Crystal & Space group & Case & Method & Remark & Result & measured \\
\hline
InScTe₃ & P3m1 & - & PET-OMAD-S+D3(BJ) (machine-learned potential) & - & formation energy per atom -0.47 eV/atom & - \\
KLiSe & P4/nmm & uniaxial strain ε = -0.8% along [100] & r²SCAN+D3(BJ) & - & ε(0) 7.3 & - \\
Al₂NbNi & I4̄m2 & - & PET-OMat-S (machine-learned potential) & - & shear modulus (VRH average) 46.13 GPa; Young's modulus (Voigt–Reuss–Hill average) 124.2 GPa; C11 186.4 GPa; C12 135.9 GPa; C13 99.65 GPa; C33 177.1 GPa & - \\
AlCl₈Ta & P2 & - & PBE+D3(BJ) & - & formation energy per atom -1.50 eV/atom & - \\
BaBr₂ClCs & P4/mmm & - & MACE-MPA-0+D3(BJ) (machine-learned potential) & - & min. optical phonon freq. at Γ (imag. as negative) -37.34 cm⁻¹ & - \\
HfO₈Ti₂W & Imm2 & uniaxial strain ε = -2.4% along [010] & GGA-PBEsol & doubtful: the average over energy may be far from the value at the Fermi level itself, and can even change the other way & DOS near E_F (about ±0.4 eV) 0.468 states/eV per atom; spin polarization around the Fermi energy 32.75 % & - \\
CoFe₆Ni₅ & P4/mmm & - & WC & - & magnetization M 1.67 μB per atom & - \\
In₃NaP₄Sr & P4̄3m & +3% (001) biaxial strain & r2SCAN meta-GGA & - & crystal density 3.751 g/cm³; mean nearest-neighbour (NN) spacing 2.681 angstrom; shortest Na nearest-neighbour distance 2.622 angstrom; longest Na bond length in the first coordination shell 2.622 angstrom; ε_⊥ (normal to the (001) plane) -3.047 % & - \\
HgBa2CuO4 & P4/mmm & +1.5% uniaxial strain along [100] & GGA-PBEsol & - & DOS near E_F (about ±0.2 eV) 0.090 states/eV per atom; strain energy 1.276 meV/atom & - \\
PbSi₆Sn & R3m & - & PET-MAD-S 1.6 (machine-learned potential) & - & volume per atom 24.0 Å3/atom & - \\
ZnF2 & P42/mnm & on the lattice of NiF2 & HSE03 & - & theoretical direct gap E_g,dir 5.861 eV & unstrained ZnF2 (P42/mnm): band gap 7.0 eV \\
Mo₃SeTe₇V & - & two-dimensional (2D) nanosheet & PBE+D3(BJ) & doubtful & work function 4.44 eV & - \\
CGe₄ & I4̄m2 & - & GFN1-xTB (tight binding) & - & incompressibility 91 GPa & - \\
rock-salt CTa & Fm3̄m & -2.4% (001) biaxial strain & r2SCAN meta-GGA & without LO-TO splitting & highest optical phonon frequency at Γ 618 cm⁻¹ & - \\
wurtzite InP & P63mc & - & GGA-PBE & - & C33 121.0 GPa; C44 26.20 GPa; VRH Poisson's ratio 0.278; calculated Vickers hardness (empirical relation) 4.731 GPa; longitudinal sound velocity v_l (polycrystalline) 4.709 km s⁻¹; polycrystalline transverse sound velocity 2.611 km s⁻¹ & InP (F-43m): Poisson's ratio 0.36, microindentation hardness 4.1 GPa; InP (zincblende, F-43m): longitudinal speed of sound 5.13 km/s (300 K), transverse speed of sound 3.103 km/s (300 K, one of two shear modes) \\
ordered Zr₀.₅Ti₀.₅O₂ & I4̄m2 & (001) biaxial strain, ε_∥ = +2%, ε_⊥ = 0 & r2SCAN meta-GGA & - & electron effective mass 0.85 m_e & - \\
AlCo₄Ti & F4̄3m & - & EAM (force field) & - & volume per atom 13.3 Å3/atom & - \\
MoTaW & Fmm2 & uniaxial strain ε = +3% along [100] & GGA-PBEsol & - & DOS near E_F (about ±0.2 eV) 0.503 states/eV per atom; avg. Fermi velocity v_F 7.125 10⁵ m/s & - \\
α-quartz GeO2 & P3221 & -0.75% biaxial strain in the (11-20) plane & GGA-PBE & - & a-axis lattice constant 5.067 angstrom; lattice constant c 5.723 angstrom; crystal density 4.069 g/cm³; mean nearest-neighbour (NN) spacing 1.765 angstrom; shortest Ge nearest-neighbour distance 1.764 angstrom; longest Ge bond length in the first coordination shell 1.770 angstrom & unstrained GeO2 (hexagonal, α-quartz type, P3121): density 4.228 g/cm³; unstrained GeO2 (α-quartz type, P3121): a = 4.987, c = 5.652 Å (299 K) \\
Al2SeS & P-6m2 & - & PBE+D3(BJ) & - & electron effective mass 0.50 m_e & - \\
tetragonal O₃PbTi & - & uniaxial strain ε = -3% along [100] & GGA-PBE & - & theoretical energy gap 1.97 eV & - \\
BiLi₂NbO₆ & R3 & - & HSE06@PBE & - & theoretical energy gap 3.02 eV & - \\
O₁₀Ta₃V & Amm2 & +4.5% shear, axes [001] and [100] & PET-OMat-S (machine-learned potential) & - & strain energy 0.135 meV/atom; shearing stress 0.113 GPa & - \\
SnTe₄V & P3m1 & ISPIN = 1 & DFT-LDA & - & DOS near E_F (about ±0.4 eV) 0.966 states/eV per atom & - \\
HfSSe & P3m1 & uniaxial strain ε = -0.75% along [11̄00] & PET-OMAD-S+D3(BJ) (machine-learned potential) & without LO-TO splitting & highest optical phonon frequency at Γ 310 cm⁻¹ & - \\
WSnS4 & P-6m2 & at 1.5 GPa & rev-vdW-DF2 & - & a-axis lattice constant 3.363 angstrom; lattice constant c 11.87 angstrom; crystal density 6.151 g/cm³; mean nearest-neighbour (NN) spacing 2.504 angstrom; mean Sn-site bond distance (CN = 6) 2.548 angstrom & - \\
Ba2ZrTiO6 & Fm-3m & +3% uniaxial strain along [001] & r2SCAN meta-GGA & - & hole conductivity effective mass (directional harmonic mean) 1.208 m_e & - \\
BaHfS₃ & P4mm & - & HSE06@PBE & - & theoretical direct gap E_g,dir 1.928 eV & - \\
CoNa₆O₄ & P4₂/nmc & - & PBE+U & - & volume per atom 14.0 Å3/atom & - \\
GeSi3C3Sn & P3m1 & - & DFT-LDA & - & volume per atom 13.5 Å3/atom & - \\
SbTe₃Tl₃ & R3m & - & GGA-PBE & - & a-axis lattice constant 11.14 angstrom; lattice constant c 7.394 angstrom; crystal density 7.003 g/cm³; mean nearest-neighbour (NN) spacing 3.068 angstrom; shortest Sb nearest-neighbour distance 2.832 angstrom; longest Sb bond length in the first coordination shell 2.832 angstrom & - \\
MoSSe & - & two-dimensional (2D) nanosheet & DFT-LDA & - & mean nearest-neighbour (NN) spacing 2.425 angstrom; thickness between the outermost atoms 3.216 angstrom; a-axis lattice constant 3.185 angstrom; mean Mo-site bond distance (CN = 6) 2.444 angstrom & - \\